Calculated properties

ZrVN2 (space group P4/mmm, #123), on the lattice of ZrTiN2 by MACE-MPA-0 (machine-learned potential) => elastic constant C44 81.58 GPa, Hill-averaged Poisson ratio 0.288, longitudinal sound velocity vl (polycrystalline) 7.039 km s⁻¹, polycrystalline shear wave velocity 3.840 km s⁻¹, elastic-constant Debye temperature TD 571.1 K
ordered Si0.5Ge0.3Sn0.2 (space group R3m, #160) by GFN1-xTB (tight binding) => elastic constant C44 25.80 GPa, Hill-averaged Poisson ratio 0.311, empirical-model Hv 4.692 GPa, longitudinal sound velocity vl (polycrystalline) 5.275 km s⁻¹, polycrystalline shear wave velocity 2.763 km s⁻¹, elastic-constant Debye temperature TD 317.6 K
MnCo2Ni (space group P4mm, #99) by PET-OMat-S (machine-learned potential) => elastic constant C44 131.9 GPa, Hill-averaged Poisson ratio 0.175, longitudinal sound velocity vl (polycrystalline) 5.093 km s⁻¹, polycrystalline shear wave velocity 3.197 km s⁻¹, elastic-constant Debye temperature TD 471.5 K
NaAg3Cl4 (space group P-43m) by GFN1-xTB (tight binding) => elastic constant C44 4.37 GPa